Calculated properties

With DFT (PBEsol), we obtain for an antimony substitutional on magnesium (Sb_Mg) in MgVO3 [Cmcm, orthorhombic] (doped with 25% antimony) a net spin moment of the cell of 5 μB and a largest spin moment on one atom of 1.310 μB.